Q: What does PET-OMAD-S (machine-learned potential) give for La2Pd2GeAs [P-6m2]?
A: The V/N is 21.9 Å^3/atom.